Calculated properties

1. a-InGaZnO₄, In atom (bonded to 5 O and 1 H; to 6 O without the defect; 2.21 Å from the defect) at an O vacancy holding one H (charge +1; as H on metal; the missing O was bonded to 3 In and 1 Zn; nearest metals In at 2.1 Å, In at 2.3 Å, In at 2.4 Å, Zn at 2.4 Å and Zn at 3.0 Å): DFT (r2SCAN) (remark: not checked against measurements; a learned potential made the glass; without the cell's charged background, about 0.2 eV higher per unit of positive charge; with the core hole its sign may differ) In 1s BE shift (initial state only) vs. mean In BE of the defect-free film 0.17 eV, initial-state In 1s core-level shift (CLS) from the same atom's binding energy in the pristine structure 0.49 eV